DFT results

Within dielectric-dependent range-separated hybrid r2SCAN, O_S adjacent to V_S in the same S plane, free-standing 2H-MoS2 single layer is found to have a stable charge state at midgap Fermi level of 0.00 e, an upper limit of the stable charge-state range of 1 e and a lowest stable charge state of -1 e.
Ir-for-Mo substitution in a freestanding 2H-phase MoTe2 monolayer was studied in rev-vdW-DF2, where its stable charge state at midgap Fermi level equals 0.00 e.
Ta on W's site beside O on Se's site in free-standing monolayer 2H-WSe2 was studied in r2SCAN+rVV10, where its stable charge state at midgap Fermi level equals -1 e.
substitutional O on the S site of freestanding single-layer Janus MoSSe (2H phase) was studied in hybrid DFT (HSE06), where its stable charge state at midgap Fermi level equals 0.00 e and its only stable defect charge equals 0.00 e.
Within dielectric-dependent range-separated hybrid r2SCAN, F adsorbed on free-standing monolayer 1T-ZrSe2 (remark: a charge is only barely stable) is found to have a stable charge state at midgap Fermi level of -1 e, an upper limit of the stable charge-state range of 1 e and a lowest stable charge state of -1 e.
Within hybrid DFT (HSE06), K adatom on free-standing monolayer 2H-WS2 is found to have a stable charge state at midgap Fermi level of 1 e, an upper limit of the stable charge-state range of 1 e and a lowest stable charge state of 0.00 e.
Within r2SCAN+rVV10, O adatom on a freestanding MoSi2N4 monolayer is found to have a stable charge state at midgap Fermi level of -1 e.
C adatom on free-standing monolayer 2H-MoSe2 was studied in rev-vdW-DF2 (remark: a further charge may be stable), where its stable charge state at midgap Fermi level equals 0.00 e.
Ag on Pt's site in free-standing monolayer 1T-PtSe2 was studied in hybrid DFT (HSE06) (remark: a charge is only barely stable), where its stable charge state at midgap Fermi level equals 0.00 e, its upper limit of the stable charge-state range equals 1 e and its lowest stable charge state equals -1 e.
Within r2SCAN+rVV10, F_N defect in a freestanding h-BN monolayer is found to have a stable charge state at midgap Fermi level of 0.00 e.
a vacancy of W in free-standing monolayer WSSe (Janus 2H) was studied in r2SCAN+rVV10, where its stable charge state at midgap Fermi level equals 0.00 e.
O adatom on free-standing monolayer 2H-WTe2 was studied in dielectric-dependent range-separated hybrid r2SCAN, where its stable charge state at midgap Fermi level equals 0.00 e, its upper limit of the stable charge-state range equals 0.00 e and its lowest stable charge state equals -1 e.
I_Se point defect in suspended monolayer InSe was studied in rev-vdW-DF2, where its stable charge state at midgap Fermi level equals 1 e.
an adatom of Ag on free-standing monolayer 1T-SnS2 was studied in dielectric-dependent range-separated hybrid r2SCAN, where its stable charge state at midgap Fermi level equals 1 e, its upper limit of the stable charge-state range equals 1 e and its lowest stable charge state equals -1 e.
a single-atom H adsorbate on free-standing puckered GeS monolayer was studied in rev-vdW-DF2, where its stable charge state at midgap Fermi level equals 1 e.
Within dielectric-dependent range-separated hybrid r2SCAN, the opposite-side S divacancy in free-standing 1T-phase monolayer PtS2 is found to have a stable charge state at midgap Fermi level of 0.00 e, an upper limit of the stable charge-state range of 1 e and a lowest stable charge state of -1 e.